DFT results

Crystal, Space group, Case, Functional, Computed smallest direct gap [eV]
rhombohedral CdZn₄S₂Se₃, "R3m, #160", ε_biax = -1.2% in the (0001) plane, optPBE-vdW, 1.201